First-principles data

| crystal | theory | remark | shortest adatom–S bond length at the global-minimum site [Å] | Δz from the clean surface's topmost atom, at the most stable binding site [Å] | Bader charge in the most favourable adsorption site [e] | absolute Hirshfeld spin moment of the adatom at its most stable site [Bohr magnetons] |
|---|---|---|---|---|---|---|
| single In atom adsorbed on monolayer 1T-ZrS2 | r2SCAN+rVV10 | may depend on the cell and k-mesh | 2.88 | 1.96 | 0.75 | 0.00 |
| a single Ga adatom on monolayer 1T-HfS2 | r2SCAN+rVV10 | may depend on the cell and k-mesh | 2.69 | 1.73 | 0.70 | 0.00 |